First-principles data

[r2SCAN] amorphous In-Ga-Zn oxide (In:Ga:Zn = 1:1:4), Zn atom (bonded to 4 O; to 5 O without the defect; 3.80 Å from the defect) at an O vacancy (charge 0; the missing O was bonded to 2 Ga and 1 Zn; nearest metals Ga at 1.4 Å, Ga at 1.6 Å, Zn at 1.7 Å, Ga at 3.1 Å and Ga at 3.5 Å) (remark: not checked against measurements; a learned potential made the glass; with the core hole its sign may differ): initial-state Zn 1s binding-energy shift (relative to its element's mean in the defect-free film) = -0.11 eV, initial-state Zn 1s binding-energy shift (relative to the same atom without the defect) = 0.35 eV
[HSE06//r2SCAN+rVV10] bare InAs(110) (remark: a thin slab's edges, which may be those of its other face): valence band maximum relative to the vacuum level = -5.23 eV, conduction band minimum relative to the vacuum level = -3.98 eV
[TASK on r2SCAN geometries] Hf-substituted R3m InGaZnO4 (Ga-site fraction 6.25%, dopant density 7.7×10²⁰ cm⁻³), Ga/Zn layer-ordered crystal, periodic neutral dopants, pristine r2SCAN cell, no SOC (remark: not checked against measurements): Fermi level above the conduction band edge (undoped host with as many electrons in rigid bands) = 0.918 eV, density of states at the Fermi level (undoped host with as many electrons in rigid bands) = 1.5e+21 per eV per cm³
[harmonic transition-state theory on optB88-vdW//rev-vdW-DF2] cleavage of fluorine from surface-bound SiCl2F, with SiCl2 and F both staying adsorbed, on tetragonal MoSi2(112) terminated by silicon (remark: the same calculation in rev-vdW-DF2 missed its lab check on barriers; the saddle has no imaginary mode on a rigid slab): log10 of the forward rate constant in s⁻¹ (200 °C) = 6.8, log10 of the forward rate constant in s⁻¹ (300 °C) = 7.7, log10 of the forward rate constant in s⁻¹ (400 °C) = 8.3, log10 of the backward rate constant in s⁻¹ (300 °C, per site at unit coverages) = 6.5
[PBEsol ΔSCF on HSE06 geometries] amorphous Al2O3/amorphous InGaZn4O7 heterostructure, Al atom (bonded to 4 O at 1.73 to 1.81 Å; 3.1 Å from the defect's centre; 0.9 Å into the amorphous InGaZn4O7 from the interface) at an O vacancy with added 2 H (charge +4; 1.6 Å into the amorphous Al2O3 from the interface) in a stack (remark: atoms' shifts narrowly missed their lab check; one small model of the interface; includes a wider rearrangement of the stack; atoms move off their sites; the passivant doesn't stay bonded at the defect; the frozen core made Al's shifts 12% off in test molecules; includes this model's interface dipole): core-level Al 2p binding-energy shift (relative to the mean line inside the amorphous Al2O3 without the defect) = 1.01 eV, initial-state part of the Al 2p shift (relative to the mean line inside the amorphous Al2O3 without the defect) = 1.27 eV, final-state (screening) part of the Al 2p shift (relative to the mean line inside the amorphous Al2O3 without the defect) = -0.26 eV
[r2SCAN+rVV10] Ge(111):H (1 H per top Ge), etch step (*Ge)3GeF + F2(g) → (*Ge)2GeF2 + *GeF (F2 breaking the Ge-Ge back bond), computational cell spanning 1.25 nm² in the surface plane (remark: its k-points omit Γ, so the gap may be too wide): highest occupied level of the slab (before the step, relative to vacuum) = -4.99 eV, lowest unoccupied level of the slab (before the step, relative to vacuum) = -3.50 eV, highest occupied level of the slab (after the step, with any gaseous product gone, relative to vacuum) = -5.23 eV, lowest unoccupied level of the slab (after the step, with any gaseous product gone, relative to vacuum) = -3.61 eV
[TASK on r2SCAN geometries] 4H-SiC (space group P6₃mc) in which As replaces 2.08% of the C atoms (1.0×10²¹ cm⁻³), periodic neutral impurity centers of 3m symmetry, hexagonal site with a first shell of 4 Si, pristine r2SCAN lattice vectors, non-SOC calculation (remark: not checked against measurements; another form is close in energy, and other methods may prefer it): shift of the valence band edge on doping (aligned at the host's cores) = 0.029 eV, spectral weight kept by the valence band edge = 95 %, share of the valence band edge on As = 4.5 %, shift of the conduction band edge on doping (aligned at the host's cores) = -0.111 eV, spectral weight kept by the conduction band edge = 99 %, share of the conduction band edge on As = 1.8 %
[r2SCAN] MoP (space group P-6m2), Ru migration by the vacancy mechanism, on P's site, paired with a vacancy of P (remark: not checked against measurements; the host rearranges differently round the pair and the lone vacancy): solute-vacancy binding energy (positive if they attract) = 1.00 eV
[HSE06 on r2SCAN geometries] amorphous form of Ga2O3, O atom (bonded to 3 Ga; 2.90 Å from the defect) at an O vacancy (charge 0; the missing O was bonded to 4 Ga; nearest metals Ga at 1.4 Å, Ga at 2.0 Å, Ga at 2.1 Å, Ga at 2.2 Å and Ga at 3.4 Å) (remark: such values missed their lab check; a learned potential made the glass): quadrupole coupling C_Q of ¹⁷O = 5.01 MHz
[optB88-vdW//rev-vdW-DF2] Langmuir–Hinshelwood reaction of Ta(NH)I4* with H* yielding Ta(NH)I3* and HI* on N-terminated epsilon-TaN(10-11) (remark: the same calculation in rev-vdW-DF2 missed its lab check; a much lower path may exist; a reactant or product has no intact minimum): activation barrier from the separately adsorbed reactants = 2.93 eV
[B2GP-PLYP-D3(BJ)//ωB97X-D3(BJ)] the gas-phase dissociation NiH(dmap) → Ni(dmap) + H, dmap: 1-dimethylamino-2-propoxo (remark: not checked against measurements; spin-contaminated; an electronic state is unsure): bond dissociation energy at 0 K = 3.38 eV
[r2SCAN] orthorhombic TiSi2 (space group Fddd, No. 70), Pt atom occupying a Si lattice site (Pt(Si)) (remark: not checked against measurements): solution energy (against bulk Pt and bulk Si) = 0.68 eV
[r2SCAN with semicore states] amorphous oxide with a metal composition of In:Ga:Zn = 2:1:2, In atom (bonded to 6 O at 2.07 to 2.49 Å), sample 3, generated by quenching, no defect introduced (remark: such values missed their lab check, which had only other elements; a learned potential made the glass): quadrupole coupling C_Q of ¹¹⁵In = -279 MHz
[HSE06 on r2SCAN geometries] a-InZnO (In:Zn = 1:3), Zn atom (bonded to 4 O; 3.27 Å from the defect) at an O vacancy (charge 0; the missing O was bonded to 2 In and 2 Zn; nearest metals In at 1.4 Å, Zn at 2.1 Å, In at 2.7 Å, Zn at 3.2 Å and Zn at 3.3 Å) (remark: such values missed their lab check; a learned potential made the glass; includes a lasting rearrangement of the glass): quadrupole coupling C_Q of ⁶⁷Zn = -27.0 MHz
[a collision-limit estimate on PBE0-D3(BJ) with Lindemann falloff] the gas-phase reaction Nb(CH3O)5 → Nb(CH3O)4 + CH3O (remark: not checked against measurements): log10 of an upper bound on the rate constant in s⁻¹ (300 °C, in 100 Pa of N2) = -12.9
[transition-state theory on r2SCAN+rVV10] amorphous SiOₓ with x = 1.5 (modelled as Si44O66), reaction Si-Si + H2O → Si-OH + H-Si of one molecule with one Si-Si bond, at one 2.31 Å bond picked as typical, with the attacked Si bonded to 1 O and 3 Si, and the leaving Si to 3 O and 1 Si at angles of 105°, 111° and 116° to the bond (remark: not checked against measurements; the glass is a bond-switching model; other bonds change too; may be several orders of magnitude too high; no tunnelling or back reaction): log10 of the rate constant in s⁻¹ (once the molecule is beside the bond, 25 °C) = -27.7, log10 of the rate per bond in s⁻¹ (in equilibrium with the gas at 1 bar, 25 °C) = -27.7